First-principles data

We ran DFT-r2SCAN on Ti5CuNi2 [P4/mmm] and found that its theoretical E_g is 0.00 eV.
When V5Pd [P4/mmm, tetragonal] is calculated with DFT-r2SCAN, the theoretical E_g is 0.00 eV.
We ran GW (G₀W₀@PBEsol) on Tl3AsSe3 [R3m, rhombohedral] (under uniaxial strain of +2.25% in the [1-100] direction) and found that its theoretical E_g is 0.73 eV. Experimentally, unstrained Tl3AsSe3 (R3m) has a band gap of 1.3 eV.
We ran AM05 on RuCu5 [Cmmm, orthorhombic] (pressurized to 5 GPa) and found that its theoretical E_g is 0.00 eV.
When CAl4Br6O [R3m] is calculated with mBEEF, the theoretical E_g is 2.49 eV.
We ran DFT-HSE06 on PdAgZnGa [F-43m, cubic] and found that its theoretical E_g is 0.00 eV.
We ran DFT-HSE06 on ZnTlN3O6 [R3, rhombohedral] and found that its theoretical E_g is 3.93 eV.
When RbCdInI4Br2 [C2] (+1.5% biaxial strain in the (001) plane) is calculated with DD-RSH-CAM, the theoretical E_g is 3.98 eV.
When BaCa3Au6Cu2 [R3m, rhombohedral] is calculated with mBEEF, the theoretical E_g is 0.00 eV.
We ran DFT (LDA) on Ba2PtCu [R3m, rhombohedral] and found that its theoretical E_g is 0.00 eV.
We ran rVV10 on FePb2C6N6 [P-3, trigonal] and found that its theoretical E_g is 3.14 eV.
When Li10Zn4O9 [P4_2/nmc, tetragonal] (+1.5% (001) biaxial strain, out-of-plane dimension fixed) is calculated with DD-RSH-CAM, the theoretical E_g is 6.02 eV.